Within PBE+D3(BJ), MgZnBr4 (P2/m) (on the lattice of MgZnCl4) is found to have a mean nearest-neighbour distance of 2.564 Å and an avg. NN distance at the Br site (3 neighbors) of 2.569 Å.

Within DFT (PBE), monoclinic Zr4V4W3Re (#12) (+2% uniaxial strain along [100], other dimensions held) is found to have a mean nearest-neighbour distance of 2.789 Å, a shortest Re–X distance (X in the first shell) of 2.626 Å and a longest Re bond length in the first coordination shell of 2.652 Å.